First-principles data

Task: estimate the DFT-HSE06 result for a neutral Rh interstitial in Y5Rh2Pd (Fmmm) (32-atom cell).
Answer: DOS near EF (about ±0.4 eV) 0.622 states/eV per atom

Q: What does DFT-r2SCAN give for Sc4InC2S (P-6m2)?
A: The formation enthalpy is -1.16 eV/atom.

Task: estimate the r2SCAN+SOC result for Ba₂InPPb (P2₁/m, monoclinic) (remark: doubtful: it includes the strain energy of another functional's geometry).
Answer: formation enthalpy -0.91 eV/atom

Q: What does DFT-HSE06 give for an AlCoCu₂(010) slab (C2/m, monoclinic) (8.1 Å film)?
A: The calculated energy gap is 0.00 eV.

Task: estimate the DFT-PBEsol result for C₃Ta₂Y₂ (C2/m, monoclinic).
Answer: minimum optical phonon frequency ω_min at the Γ point (imaginary modes negative) 120.8 cm⁻¹

Task: estimate the r2SCAN+D3(BJ)-ATM result for neutral V_Ga (site 4 of 4) in AlGa₂P₃ (Pm, monoclinic) (24-atom cell, from the pure elements) (remark: doubtful: it includes the strain energy of another functional's geometry).
Answer: formation enthalpy 4.82 eV

Task: estimate the DFT-r2SCAN result for W_Mo (next to 2 Mo and 6 Ta) in Mo₂Ta (P3̄m1, trigonal) (1 in 24).
Answer: lattice parameter along the a axis 4.518 Å, unit-cell edge length c 5.536 Å, average bond length at the dopant site (8 nearest neighbors) 2.770 Å and relative variation of the volume per atom 0.036 %

Task: estimate the DFT-PBEsol result for InRu₄Sc₅ (P4/mmm, tetragonal).
Answer: elastic stiffness coefficient c33 153.3 GPa, elastic stiffness coefficient c44 51.35 GPa, isotropic Poisson ratio (VRH) 0.307, longitudinal wave speed cL in a polycrystal 5.202 km s⁻¹, vt (polycrystal) 2.743 km s⁻¹ and ΘD (elastic) 354.5 K

Q: What does DFT-HSE06 give for MgZrPtPd (F-43m)?
A: The DOS near EF (about ±0.2 eV) is 0.498 states/eV per atom and the mean carrier speed at the Fermi energy is 6.408 10⁵ m/s.

Task: estimate the DFT-r2SCAN result for a CoO₆Sr₂Tc(100) slab (I4/m, tetragonal) (8.2 Å film) (remark: not the ground state).
Answer: surface energy γ 1.01 J m-2

Q: What does PET-MAD-S 1.6 (machine-learned potential) give for a C₂MoSc(112̄0) slab (P6₃/mmc, hexagonal) (6.2 Å film)?
A: The surface energy γ is 2.95 J m-2.

Task: estimate the DFT-PBEsol result for a B₂CY(100) slab (Pbam, orthorhombic) (6.7 Å film).
Answer: E_vac − EF 3.17 eV

Task: estimate the DFT-HSE06 result for Co₂CuF₈Sr (Cmmm, orthorhombic).
Answer: largest local spin magnetic moment μ_spin 2.732 μ_B

Task: estimate the DFT-r2SCAN result for Hg_Al in Al₂Ti (I4/mmm, tetragonal) (1 in 18).
Answer: DOS near EF (about ±0.4 eV) 0.577 states/eV per atom

Q: What does DFT-r2SCAN give for a Ba₂SnTe₃(112̄0) slab (P3̄m1, trigonal) (9.5 Å film)?
A: The calculated lowest direct bandgap is 1.755 eV.

Task: estimate the DFT-r2SCAN result for neutral V_Pd in GaMgPd (P6̄m2, hexagonal) (36-atom cell).
Answer: DOS near EF (about ±0.4 eV) 0.324 states/eV per atom

Task: estimate the DFT (LDA) result for an AgCu(001) slab (Cmmm, orthorhombic) (9.6 Å film) (remark: doubtful: the k-mesh, or the interpolation on it, may be too coarse).
Answer: DOS near EF (about ±0.2 eV) 0.365 states/eV per atom

Task: estimate the DFT-HSE06 result for a BaF₆Mo(112̄0) slab (R3̄m, rhombohedral) (3.7 Å film).
Answer: net magnetization 0.25 μ_B/atom

Task: estimate the DFT-PBEsol result for neutral V_W in MnN₂W (P6₃/mmc, hexagonal) (32-atom cell) (remark: doubtful).
Answer: net spin magnetization integrated over the cell 19.06 μ_B

Task: estimate the DFT-r2SCAN result for Fe substituting for Ti in Ba2ZrTiO6 (P4mm) (1 in 4).
Answer: net spin magnetization integrated over the cell 4 μ_B and largest local spin magnetic moment μ_spin 3.218 μ_B

Q: What does DFT-r2SCAN give for CGeSi₂ (Pmc2₁, orthorhombic)?
A: The lattice parameter along the a axis is 3.454 Å, the unit-cell edge length b is 6.090 Å and the unit-cell edge length c is 11.43 Å.

Task: estimate the DFT-r2SCAN result for a Cu₆Pt(101) slab (I4/mmm, tetragonal) (8.0 Å film).
Answer: E_vac − EF 4.59 eV

Task: estimate the DFT-PBEsol result for Al₂NaO₆Ta (R3̄, rhombohedral).
Answer: volume per atom 11.0 Å³ per atom

Task: estimate the DFT-HSE06 result for the (100) surface of ZrTiCu (P4/nmm) (7.6 Å film) (remark: doubtful: it includes the strain energy of another functional's geometry).
Answer: surface energy γ 2.08 J m-2

Q: What does GAM give for Ag₄Cd₂SeSn₂Te₇ (Cm, monoclinic) (middle pair) (remark: doubtful: it includes the strain energy of another functional's geometry)?
A: The binding energy Eb of the defect pair (negative for attraction) is -0.008 eV.

Q: What does MS0 give for a neutral Zn vacancy (site 6 of 7) in CdZn7O8 (P3m1) (64-atom cell, from the pure elements) (remark: doubtful: it includes the strain energy of another functional's geometry)?
A: The formation enthalpy is 5.29 eV.

Q: What does vdW-DF2 give for a RuTa₃W₂(110) slab (P4/mmm, tetragonal) (4.5 Å film)?
A: The E_vac − EF is 4.76 eV.

Q: What does TM give for Hf_Nb in NbW₇ (P4/mmm, tetragonal) (1 in 4) (remark: doubtful: it includes the strain energy of another functional's geometry)?
A: The substitution energy is 0.22 eV.

Task: estimate the DFT-r2SCAN result for a GaPdRhZn(110) slab (F4̄3m, cubic) (8.5 Å film) (remark: doubtful).
Answer: DOS near EF (about ±0.2 eV) 0.370 states/eV per atom

Q: What does DFT-PBEsol give for Ni_Au (next to 4 Au and 8 Pd) in Au₃Pd₄Ti (C2/m, monoclinic) (1 in 12)?
A: The DOS near EF (about ±0.4 eV) is 0.607 states/eV per atom.

Q: What does DFT-PBEsol give for a C14 Laves phase EuMg₂(101̄0) slab (10.8 Å film)?
A: The average nearest-neighbor distance is 3.225 Å, the geometric slab thickness excluding atomic radii is 9.009 Å and the minimum interatomic distance is 3.044 Å.

Q: What does DFT-PBEsol give for Br₄KNaTl₂ (P2/m, monoclinic)?
A: The calculated largest energy gap near the Fermi level is 2.817 eV and the calculated HOMO-LUMO gap is 2.817 eV.